silver adatom on ruthenium (10-10) | transition-state theory on RPBE with PBEsol's prefactor (remark: the same calculation in r2SCAN+rVV10 missed its lab check on barriers; the program warned about an electronic state; the slab's magnetism may be an artefact) | jump rate per path along the easiest diffusion direction at 25 °C 2.8e+10 s⁻¹ | jump rate per path along the easiest diffusion direction at 100 °C 7.5e+10 s⁻¹
gaseous VH(vinyl)3, name: hydridotrivinylvanadium | binary-encounter-Bethe (BEB) theory on G0W0 levels//ωB97X-D3(BJ) (remark: not checked against measurements) | electron-impact ionization rate constant (Maxwellian EEDF, T_e = 2 eV) 8.5e-16 m³/s | electron-impact ionization rate constant (Maxwellian EEDF, T_e = 3 eV) 5.9e-15 m³/s | electron-impact ionization rate constant (Maxwellian EEDF, T_e = 5 eV) 3.4e-14 m³/s | electron-impact ionization rate constant (Maxwellian EEDF, T_e = 10 eV) 1.6e-13 m³/s
carbon (C) (Fd-3m), Mg in an interstitial position, uncharged | HSE06 (partly with r2SCAN force constants) + T-matrix (remark: not checked against measurements; from a small supercell, whose images affect the defect strongly) | lowest resonance frequency of phonon scattering from scattering phase shifts, sharp and broad resonances alike 8.9 THz
bilayer of PtSSe (Se-Pt-S from the bottom) on GaS with its upper layer shifted 5/6 of the cell's long diagonal from AbbA AbC stacking, sites lettered bottom to top, anions in capitals, strained to a common lattice, AbbA BcA at 1/3 | r2SCAN+rVV10 (remark: not checked against measurements) | stacking energy ΔE referenced to AbbA BcA 39.67 meV per unit cell | spacing of the atomic planes bounding the van der Waals gap 3.580 Å | electrostatic potential step Δφ across the slab (vacuum above minus below) -791.7 mV